Simulation summary

tetragonal Ir5V4W [P4/mmm] was studied in DFT-r2SCAN, where its L* equals 82, its CIELAB red-green coordinate a* equals -1, its b* value equals -3 and its C* equals 3.
hexagonal GeHf [P6_3/mmc] was studied in DFT-r2SCAN, where its L* equals 74, its CIELAB red-green coordinate a* equals 0.00, its b* value equals 2 and its C* equals 2.
orthorhombic LaSb2Zn2 [Cmcm] was studied in DFT-r2SCAN, where its L* equals 80, its CIELAB red-green coordinate a* equals 1, its b* value equals 0.00 and its C* equals 1.
tetragonal ordered IrGa0.25Al0.75 [P4/mmm] was studied in DFT-r2SCAN, where its L* equals 72, its CIELAB red-green coordinate a* equals 2, its b* value equals 3 and its C* equals 4.
Within DFT-r2SCAN, monoclinic GaIn2Y2 [C2/m] is found to have a L* of 77, a CIELAB red-green coordinate a* of 0.00, a b* value of 3 and a C* of 3.
tetragonal Ru5TiV4 [P4/mmm] was studied in DFT-r2SCAN, where its L* equals 81, its CIELAB red-green coordinate a* equals 2, its b* value equals -5 and its C* equals 5.
Within r²SCAN+U, quadruple perovskite CeCu3Mn4O12 is found to have a L* of 56, a CIELAB red-green coordinate a* of 1, a b* value of -3 and a C* of 4.
Within DFT-r2SCAN, Sc5Pd2Pt5 [C2/m] is found to have a L* of 76, a CIELAB red-green coordinate a* of 3, a b* value of 15 and a C* of 15.
Within DFT-r2SCAN, tetragonal Al4Fe8U [I4/mmm] is found to have a L* of 82, a CIELAB red-green coordinate a* of -1, a b* value of 5 and a C* of 5.
Within DFT-r2SCAN, hexagonal Hf3Ni4Si2 [P-62m] is found to have a L* of 80, a CIELAB red-green coordinate a* of -6, a b* value of 6 and a C* of 9.
monoclinic AlMgZn3 [P2_1/m] was studied in DFT-r2SCAN, where its L* equals 91, its CIELAB red-green coordinate a* equals -1, its b* value equals -2 and its C* equals 2.
Within DFT-r2SCAN, Sr2Ag4Ga3Ge [P-4m2] is found to have a L* of 87, a CIELAB red-green coordinate a* of 0.00, a b* value of 5 and a C* of 5.
cubic RuV2W [Fm-3m] was studied in DFT-r2SCAN, where its L* equals 83, its CIELAB red-green coordinate a* equals 0.00, its b* value equals -1 and its C* equals 1.
orthorhombic Al2GePd5 [Pbam] was studied in DFT-r2SCAN, where its L* equals 78, its CIELAB red-green coordinate a* equals -1, its b* value equals 6 and its C* equals 6.
hexagonal Ca5In3 [P-62m] was studied in DFT-r2SCAN, where its L* equals 76, its CIELAB red-green coordinate a* equals 5, its b* value equals 8 and its C* equals 9.
BaNiCuSi [P-6m2] was studied in DFT-r2SCAN, where its L* equals 76, its CIELAB red-green coordinate a* equals -2, its b* value equals 11 and its C* equals 11.
NbMoPt14 [P4/mmm] was studied in DFT-r2SCAN, where its L* equals 87, its CIELAB red-green coordinate a* equals 0.00, its b* value equals 2 and its C* equals 2.
Within DFT-r2SCAN, Au14InSn [P4/mmm] is found to have a L* of 85, a CIELAB red-green coordinate a* of 4, a b* value of 11 and a C* of 12.
monoclinic ordered IrSn0.25Si0.75 [Pm] was studied in DFT-r2SCAN, where its L* equals 71, its CIELAB red-green coordinate a* equals 0.00, its b* value equals -2 and its C* equals 2.
Rh6Zn5Sb [Immm] was studied in DFT-r2SCAN, where its L* equals 77, its CIELAB red-green coordinate a* equals -1, its b* value equals 1 and its C* equals 2.
ScHfFeCo [P4mm] was studied in DFT-r2SCAN, where its L* equals 75, its CIELAB red-green coordinate a* equals 0.00, its b* value equals 2 and its C* equals 2.
monoclinic BGaPt3 [P2_1/m] was studied in DFT-r2SCAN, where its L* equals 77, its CIELAB red-green coordinate a* equals -2, its b* value equals 2 and its C* equals 3.
Within DFT-r2SCAN, hexagonal InMgSm [P-62m] is found to have a L* of 82, a CIELAB red-green coordinate a* of -6, a b* value of 8 and a C* of 10.
trigonal Cu2MgPd6 [P-3m1] was studied in DFT-r2SCAN, where its L* equals 82, its CIELAB red-green coordinate a* equals 2, its b* value equals 5 and its C* equals 5.
Within DFT-r2SCAN, cubic CN3Ti4 [Pm-3m] is found to have a L* of 65, a CIELAB red-green coordinate a* of 21, a b* value of 14 and a C* of 25.
hexagonal Co3Si [P6_3/mmc] was studied in DFT-r2SCAN, where its L* equals 83, its CIELAB red-green coordinate a* equals -1, its b* value equals 3 and its C* equals 3.
Within DFT-r2SCAN, tetragonal AuHf2Zn2 [P4/mbm] is found to have a L* of 76, a CIELAB red-green coordinate a* of -3, a b* value of 2 and a C* of 3.
Within DFT-r2SCAN, tetragonal In3IrLa4 [P4/mmm] is found to have a L* of 80, a CIELAB red-green coordinate a* of -2, a b* value of 4 and a C* of 4.
MgHfZn11 [C2/m] was studied in DFT-r2SCAN, where its L* equals 84, its CIELAB red-green coordinate a* equals -2, its b* value equals -2 and its C* equals 3.
orthorhombic B6Fe2Pa [Immm] was studied in DFT-r2SCAN, where its L* equals 79, its CIELAB red-green coordinate a* equals -3, its b* value equals 10 and its C* equals 10.
Ti4FeIr5 [P4/mmm] was studied in DFT-r2SCAN, where its L* equals 76, its CIELAB red-green coordinate a* equals -1, its b* value equals -4 and its C* equals 4.
trigonal AgSb4Te7 [P-3m1] was studied in r²SCAN+rVV10, where its L* equals 85, its CIELAB red-green coordinate a* equals 1, its b* value equals -3 and its C* equals 3.